First-principles data

Compound	Space group	Method	Remark	Magnetization M [μ_B/atom]	expt.
Na2CoH5	P4/mmm	DFT (r2SCAN)	-	0.00	-
hexagonal Cs3SeS2	No. 189	r2SCAN+rVV10	-	0.00	-
V2Fe8C	Cmmm	DFT (r2SCAN)	-	1.69	-
orthorhombic Cd3AsAt3	No. 38	DFT (r2SCAN)	-	0.00	-
Mg2Hf7Os3Rh6	P-3m1	DFT-PBE	-	0.00	-
hexagonal intermetallic Th3Rh2CdPb3	No. 186	DFT (r2SCAN)	-	0.00	-
triclinic LiGa2IBr6	No. 1	r2SCAN+rVV10	-	0.00	-
orthorhombic potassium nickel aluminum oxide (KNi2AlO6)	No. 63	r2SCAN+rVV10	-	0.00	-
Hg2AsCl2	C2/m	r2SCAN+rVV10	-	0.00	-
γ-Fe2WO6	-	r2SCAN+rVV10	-	0.00	-
monoclinic calcium beryllium tungsten nitride (Ca2BeWN4)	No. 5	r2SCAN+rVV10	-	0.00	-
K2NiPdCl6	Fm-3m	r2SCAN+U+rVV10	-	0.00	-
hexagonal Ta3Mn3SiB2	No. 189	DFT (r2SCAN)	-	0.00	-
LaPt2Ga	Cmcm	DFT-PBE	-	0.00	-
orthorhombic sodium chromium hydride (NaCrH3)	No. 62	DFT (r2SCAN)	-	0.00	-
Ca2MgNi7B2	R3m	DFT (r2SCAN)	-	0.00	-
orthorhombic NaOH	No. 62	DFT-PBE	-	0.00	-
RbKV2F6	P63/mmc	r2SCAN+U	-	0.00	-
tetragonal barium iron oxide (BaFe2O4)	No. 82	DFT-PBE	-	0.00	-
monoclinic Bi2ICl	No. 12	r2SCAN+rVV10	-	0.00	-
ilmenite-type CaSnO3	-	DFT-PBE	-	0.00	-
tetragonal rubidium iron fluoride (RbFeF3)	No. 140	DFT (r2SCAN)	-	0.00	RbFeF3 (phase not stated): saturation moment per atom = 0.103 μB (1.46 K, weak spontaneous moment)
triclinic lithium zinc indium sulfide (Li2ZnIn2S5)	No. 2	DFT (r2SCAN)	-	0.00	-
rhombohedral calcium indium telluride (Ca3In2Te4)	No. 166	DFT (r2SCAN)	-	0.00	-
Fe3Co8Ga	Immm	DFT-PBE	-	1.76	-
rhombohedral P4N3Cl11	No. 146	r2SCAN+D4	-	0.00	-
CdZrF6	Fm-3m	PBE0	-	0.00	-
cubic rubidium thallium aluminum fluoride (Rb2TlAlF6)	No. 225	r2SCAN0	-	0.00	-
cubic sodium neptunium fluoride (NaNpF6)	No. 225	DFT (r2SCAN)	the magnetic order is undecided	0.25	-
hexagonal sodium barium antimonide (NaBaSb)	No. 194	HSEsol	-	0.00	-
monoclinic yttrium manganese oxide (Y2Mn7O10)	No. 12	r2SCAN+U	-	0.00	-
CsHg2AlF6	P42/mmc	DFT (r2SCAN)	-	0.00	-